Simulation summary

Formula  System  Method  Remark  Initial-state Ga 1s binding energy relative to the average for gallium in the defect-free film [eV]  Ga 1s binding energy shift in the initial-state approximation, relative to the same atom without the defect [eV]
amorphous form of InGaZnO4  Ga atom (bonded to 4 O; 2.05 Å from the defect) at an O vacancy (charge +2; the missing O was bonded to 2 In, 1 Ga and 1 Zn; nearest metals Ga at 2.1 Å, In at 2.4 Å, Zn at 2.6 Å, In at 2.8 Å and Zn at 3.2 Å)  r²SCAN  not checked against measurements; a learned potential made the glass; includes a lasting rearrangement of the glass; without the cell's charged background, about 0.2 eV higher per unit of positive charge; with the core hole its sign may differ  0.13  0.18